DFT results

crystal; symmetry; system; method; remark; result
gas-phase reaction Zr(MeCp)2Me(OMe) + NH3 → Zr(MeCp)2Me(NH2) + MeOH; -; -; transition-state theory on ωB97M-V; "not checked against measurements; the saddle lies below the separated products; the barrier from the reactants' complex may be much higher"; "log10 of the rate per molecule in s⁻¹ at a co-reactant partial pressure of 100 Pa and 200 °C -6.2; log10 of the rate per molecule in s⁻¹ at a co-reactant partial pressure of 100 Pa and 300 °C -4.9; log10 of the rate per molecule in s⁻¹ at a co-reactant partial pressure of 100 Pa and 400 °C -4.0"
copper; No. 225; vacancy-trapped hydrogen; PBEsol on rescaled r2SCAN geometries; not checked against measurements; "base-10 logarithm of the number of vacancies per host atom needed to bind half of the hydrogen atoms at 100 °C -4.4; base-10 logarithm of the number of vacancies per host atom needed to bind half of the hydrogen atoms at 400 °C -2.8; base-10 logarithm of the number of vacancies per host atom needed to bind half of the hydrogen atoms at 800 °C -2.1"
ligand exchange [Sr(H2O)9]²⁺ + SO4²⁻ ⇄ [Sr(SO4)(H2O)7]⁰ + 2 H2O in aqueous medium; -; ligand, in any protonation state: sulfate; PBE0-D3(BJ)/SMD//B3LYP-D4 with 12 explicit outer waters; "the same calculation in ωB97M-V/SMD missed its lab check; the method's mean absolute error on like measurements is 2.2 log units"; log10 of the complex formation constant at 25 °C 2.2
H-terminated 4H-SiC(0001) (one H per surface Si atom); -; etch step (*C)3SiH + HF(g) → (*C)2SiHF + *CH (HF breaking the Si-C back bond), 0.98 nm² surface cell; rev-vdW-DF2//r2SCAN+rVV10; "r2SCAN+rVV10 missed its lab check on barriers; on the hexagonally stacked one of this polytype's two terraces"; "activation energy from the adsorbed state 2.23 eV; ΔE‡ measured from the separated reactants 2.15 eV; reverse activation energy 1.51 eV"
Ne/1H-WS2 (one Ne atom, free-standing monolayer, one top-side V_S); -; in its physisorption well on the upper side; r2SCAN+rVV10; -; magnetic moment from the integrated net spin density 0.00 μB
nickel monoaluminide; No. 221; hop of a host Ni atom into an adjacent Ni vacancy, jump vector (1, 0, 0) in fractional coordinates, jump length 2.86 Å; PBEsol + a wind-force scattering model; "the same calculation in r2SCAN missed its lab check; its sign is often wrong in transition metals"; electron-wind coefficient K = Z*_wind ρ for current along the jump (negative for a push along the electron flow) -147 uOhm cm
the gas-phase dissociative electron attachment e⁻ + TaCl2Br3 → TaCl2Br2⁻ + Br; -; -; PBE0-D3(BJ)//ωB97X-D3(BJ); not checked against measurements; 0 K thermochemical limit for the reaction 0.99 eV
atomic Cl adsorbed on GaN(10-10), with one NH2 on each top Ga and one H on each top N; -; coverage 1.01 per nm²; ωB97M-V//r2SCAN+rVV10; not checked against measurements; "binding energy to the surface (negative if bound) -1.13 eV; adsorption energy referenced to half a gas-phase Cl2 molecule 0.12 eV"